According to DFT-HSE06, vanadium on Mo's site beside O on S's site in free-standing monolayer 2H-MoS2 (remark: such sites, shapes and spins missed their lab check) has a Bader charge of V for the defect in charge state 0 of 1.57 e, a separation between the O atom and its closest neighbour, V, for q = 0 of 1.93 Å, a Bader charge of O for the defect in charge state 0 of -1.10 e, a N_↑ − N_↓ (q = -1) of 0.0 μB, a separation between the V atom and its closest neighbour, O, for q = -1 of 1.97 Å and a Bader charge of V for the defect in charge state -1 of 1.56 e.